Computed values

At the HSE06 level, a (100)-oriented film of Ta4Mo (parent-cubic {210} orientation, with a thickness of about 11 Å) shows a calculated band gap of 0.00 eV. According to PBEsol, neutral Ge on the Pd site in trigonal Ca3PdGa3Ge2 [No. 157] (54-site supercell) has a density of states within about 0.4 eV of the Fermi level of 0.267 states/eV per atom. At the PET-OMat-S (machine-learned potential) level, a Rh substitutional on Si in CaF2-type NiSi2 (1-in-32 replacement) shows a substitution energy of -0.95 eV. According to r2SCAN, neutral Ni on the Al site (site 1 of 6) in monoclinic Ta2NbNi3Al6 [No. 8] (36-site supercell) (remark: doubtful: the result may have an error that comes from the set-up or the analysis) has a mean outward shift of the defect site's first shell of neighbours of -0.142 Å.